Cr0.75Ta2.25B4 (Immm), random solid solution by r²SCAN → mean absolute spin magnetic moment within Cr atomic spheres 1.92 μ_B